DFT results

Ge1 Pd2 Si1 [Pmn21], (100) facet, 5.2 Å thick | revPBE | workfunction 4.30 eV
metallic rhodium, (0001) thin film, ca. 11 Å thick | MS2 | workfunction 5.25 eV
PtTe2, P substituting for Te in a sheet, 7.14% P | LDA (remark: doubtful) | workfunction 4.76 eV
V2CSi [R-3m], (11-20) surface, 5.7 Å film | r2SCAN | workfunction 3.93 eV